Q: What does DFT-PBE give for WGeSiO₆ (P2, No. 3)?
A: The volume is 18.8 Å³/atom.

Task: estimate the PET-OMat-S (machine-learned potential) result for Fe₃Co₈Pd (P2/m, No. 10).
Answer: volume 11.5 Å³/atom